Computed values

formula & space group & functional & electrical resistivity along the a axis at 300 K [uOhm cm] & ρ (I ∥ b) at 300 K [uOhm cm] & c-axis resistivity at 300 K [uOhm cm] \\
\hline
ScZr2 & Cmcm & r2SCAN & 50 & 53 & 56 \\